HfSiO4 in I41/amd, As on Si's site; r2SCAN (remark: this charge state isn't settled); Bader charge on As for defect charge state q = -3: 0.77 e
zircon (ZrSiO₄), As(O); r2SCAN; Bader charge on As for defect charge state q = +5: 1.76 e; Bader charge on As for defect charge state q = +3: 0.59 e; Bader charge on As for defect charge state q = +1: -0.47 e; Bader charge on As for defect charge state q = 0: -0.99 e; Bader charge on As for defect charge state q = -1: -1.46 e
Cu2O in Pn-3m, As on O's site; r2SCAN; Bader charge on As for defect charge state q = 0: -0.37 e; Bader charge on As for defect charge state q = -1: -0.42 e
zinc-blende InSb, As(Sb); r²SCAN+rVV10; Bader charge on As for defect charge state q = 0: -0.80 e
ordered Hf₀.₅Zr₀.₅O₂ in #65, As(O), Wyckoff site 4g with 1 Hf and 2 Zr neighbors at an average distance of 2.10 Å; r2SCAN; Bader charge on As for defect charge state q = +5: 1.76 e; Bader charge on As for defect charge state q = +3: 0.72 e; Bader charge on As for defect charge state q = -1: -1.32 e
α-GeTe in #160, Asᵢ; r²SCAN+rVV10; Bader charge on As for defect charge state q = +1: -0.24 e; Bader charge on As for defect charge state q = 0: -0.30 e; Bader charge on As for defect charge state q = -1: -0.38 e
tetragonal BaTiO3 in P4mm, As on Ba's site; r2SCAN (remark: the perfect host is probably unstable at 0 K); Bader charge on As for defect charge state q = +3: 2.49 e; Bader charge on As for defect charge state q = +2: 2.11 e; Bader charge on As for defect charge state q = +1: 1.79 e
WO3 in P21/c, As on O's site, on the 4e site with 2 W neighbours at a mean 1.91 Å; r2SCAN; Bader charge on As for defect charge state q = +5: 1.92 e